beta-PbO2, (001) face, 8.5 Å film by HSE06 hybrid DFT => VBM depth below vacuum 7.63 eV
Cu2O3 (Fdd2), (010) face, 14.9 Å film by DFT-LDA => VBM depth below vacuum 7.10 eV